Simulation summary

1. orthorhombic Sn7ZnO8 (space group No. 25), (001) biaxial strain, ε = -0.5%: r²SCAN+D3(BJ) calculated E_gap 0.8 eV
2. hexagonal Y2Mn2N3Cl3 (space group No. 187): DFT-PBE (remark: doubtful) spin polarization near the Fermi level 33.01 %
3. tetragonal WMoGeSi3 (space group No. 99), (001) plane strained biaxially by +2%, remaining dimensions unchanged: revTPSS D(E) averaged from about 0.2 eV below to about 0.2 eV above EF 0.105 states/eV per atom
4. Ce3ZrO8 (space group P4/mmm): MACE-MPA-0+D3(BJ) (machine-learned potential) VRH shear modulus G 70.78 GPa, isotropic Young's modulus in the Voigt–Reuss–Hill (VRH) scheme 189.9 GPa, stiffness matrix element C11 280.9 GPa, stiffness matrix element C12 206.6 GPa, stiffness matrix element C13 107.5 GPa, stiffness matrix element C33 394.4 GPa
5. monoclinic SiGe (space group No. 8): GW (G₀W₀@PBEsol) calculated lowest direct bandgap 1.052 eV
6. orthorhombic TiBi2S6 (space group No. 43): DFT (LDA) (remark: doubtful: it relaxed to a cell whose proportions differ from the given one's by over 8%) volume per atom 28 A^3/atom
7. Sm5Ni17Si8 (space group Amm2): DFT-PBE formation energy -0.6 eV/atom
8. Mo4SSe7 (space group P3m1): PBE+D3(BJ) density 6.917 g/cm³, mean nearest-neighbour distance 2.506 angstrom, lattice constant a 3.259 angstrom, cell parameter along the c axis 25.28 angstrom, ⟨d⟩ from the Mo site to its 6 NNs 2.510 angstrom
9. tetragonal Pb3SnTi2O9 (space group No. 99): SevenNet-l3i5 (machine-learned potential) formation energy -2.0 eV/atom
10. hexagonal LiCl (lithium chloride) (space group No. 186), (0001) biaxial strain, ε = -2.4%: HSE06@PBE calculated lowest direct bandgap 7.412 eV; vs measured: unstrained LiCl (rock-salt, Fm-3m): band gap 9.5 eV (approximate)
11. monoclinic NiWO4 (nickel(II) tungstate) (space group No. 13), (001) biaxial strain, ε = -1.5%: mBJ magnetic moment 0.3 μ_B/atom
12. trigonal VHfTaSe6 (space group No. 156): DFT (LDA) magnetic moment 0.1 μ_B/atom
13. rock-salt vanadium monocarbide (space group No. 225): DFT-PBE formation energy -0.5 eV/atom; vs measured: formation enthalpy -24.1 kcal/mol (cubic face-centered)
14. tetragonal AuIn4 (space group No. 139): r²SCAN+rVV10 (remark: doubtful: it includes the strain energy of another functional's geometry) formation energy -0.1 eV/atom
15. monoclinic ScGa3O6 (space group No. 8), (001) biaxial strain, ε = +2%: DFT-PBEsol calculated E_gap 2.6 eV
16. orthorhombic Ga2AlInAs3Sb (space group No. 25), (010) biaxial strain, ε = -4.5%: DFT-PBE calculated E_gap 0.0 eV
17. monoclinic BiNbBr8 (space group No. 12), (001) plane strained biaxially by +1.5%, remaining dimensions unchanged: PBE+D3(BJ) mean nearest-neighbour distance 2.604 angstrom, shortest Bi–neighbor distance in the first coordination shell 2.756 angstrom, d_max from Bi to its first coordination shell 2.933 angstrom
18. trigonal HfSnSe4 (space group No. 164): PBE+D3(BJ) calculated lowest direct bandgap 0.946 eV
19. Be2ZnF6 (space group C222), +0.8% biaxial strain in the (001) plane: DFT-PBEsol calculated E_gap 6.0 eV
20. cubic sodium tetraselenoantimonate: revTPSS (remark: doubtful: it includes the strain energy of another functional's geometry) formation energy -0.8 eV/atom
21. ScNiP (space group F-43m): DFT (r2SCAN) hole effective mass (harmonic mean over directions) 0.294 m_e
22. orthorhombic Sr2HfZrO6 (space group No. 38), at a pressure of 12 GPa: HSE06@PBE calculated E_gap 5.5 eV
23. TaSe2 (tantalum(IV) selenide), 2D sheet, +1% in-plane uniaxial strain perpendicular to the shortest lattice vector: DFT-PBE work function φ 5.4 eV
24. cubic NaSrIn3P4 (space group No. 215): DFT-PBEsol bulk modulus B0 49 GPa
25. Na4H3F (space group Pm-3m), +0.5% uniaxial strain along [110]: rev-vdW-DF2 volume per atom 14 A^3/atom
26. Ca2TiGeO6 (space group P4/mmm): DFT-PBEsol lattice constant a 3.810 angstrom, cell parameter along the c axis 7.529 angstrom, density 4.508 g/cm³, mean nearest-neighbour distance 2.032 angstrom
27. hexagonal Sc2Ta2Al3 (space group No. 191): PET-OMat-S (machine-learned potential) stiffness matrix element C44 69.75 GPa
28. CaZrSb2 (space group R-3m): MACE-MPA-0 (machine-learned potential) bulk modulus B0 51 GPa
29. cubic Ir3MnN (space group No. 221), in the Ir3CdN lattice: DFT-PBE D(E) averaged from about 0.2 eV below to about 0.2 eV above EF 0.919 states/eV per atom, spin polarization near the Fermi level -4.61 %, highest spin magnetic moment among all atomic sites 4.174 Bohr magnetons
30. HgZnTe2 (space group R3m): rev-vdW-DF2 (remark: without LO-TO splitting) top zone-centre optical mode 164 cm⁻¹
31. cubic MnPd2Sb (space group No. 221): PET-OMat-S (machine-learned potential) formation energy -0.3 eV/atom
32. AgSbTi2O6 (space group R3), -1.5% biaxial strain in the (0001) plane: DFT-PBE lattice constant a 5.131 angstrom, cell parameter along the c axis 17.72 angstrom, density 5.194 g/cm³, mean nearest-neighbour distance 1.978 angstrom, shortest O–neighbor distance in the first coordination shell 1.860 angstrom, d_max from O to its first coordination shell 2.111 angstrom